First-principles data

melt-quenched amorphous InGaZnO₄ (quench rate 270 K/ps), In atom (bonded to 6 O; to 5 O without the defect; 2.91 Å from the defect) at interstitial H (charge -1; as a hydroxyl; nearest metals Zn at 2.1 Å, Ga at 2.3 Å, Ga at 2.5 Å, In at 2.9 Å and In at 3.2 Å) by HSE06 on r2SCAN geometries (remark: such values missed their lab check, which had only other elements; a learned potential made the glass; metals trap two of the electrons, and in HSE06 such forms are almost never as stable as charge +1; includes a lasting rearrangement of the glass) => quadrupole coupling constant C_Q of ¹¹⁵In 156 MHz
α-quartz SiO₂(0001) with 9.7 × 10¹⁴ F atoms/cm², etch step (*O)2SiF2 + CHF3(g) → (*O)SiF3 + *OCHF2 (CHF3 breaking the Si-O back bond), 1.44 nm² cell by transition-state theory on RPBE//r2SCAN+rVV10 (remark: r2SCAN+rVV10 missed its lab check on barriers) => log₁₀ of the barrier-crossing rate (s⁻¹ per free site) from the gas phase at 25 °C and 1 Torr -62.3, log₁₀ of the barrier-crossing rate (s⁻¹ per free site) from the gas phase at 250 °C and 1 Torr -35.2, log₁₀ of the barrier-crossing rate (s⁻¹ per free site) from the gas phase at 600 °C and 1 Torr -20.6
reaction Ru(acac)2(CO)2* → Ru(acac)2(CO)* + CO* on Ru(0001) precovered with 1.3 acac per nm², 1.59 nm² cell, acac: acetylacetonate by RPBE//rev-vdW-DF2 => ETS(covered) − ETS(clean), both relative to the gas phase 0.70 eV